{"formula": "trigonal cobalt aluminum silicide Co2AlSi2", "sg": "P-3m1", "case": "biaxially strained by +1.5% in the (10-10) plane", "xc": "optPBE-vdW", "minimum optical phonon frequency ω_min at the Γ point (imaginary modes negative) [cm^-1]": 181.2}